Formula	Symmetry	Method	Remark	Result
MgTaRuCu	F-43m	optB86b-vdW	-	average DOS within approximately ±0.4 eV of the Fermi level 0.729 states/eV per atom
TaPdCuIn	F-43m, no. 216	r2SCAN meta-GGA	-	formation energy per atom -0.1 eV atom⁻¹
CoAg5	Cmmm	SevenNet-l3i5 (machine-learned potential)	not the ground state; without LO-TO splitting	ω_max(Γ) 174 1/cm
TiNb3S4Se4	P3m1, no. 156	DFT-LDA	-	magnetic moment 0.0 μB/atom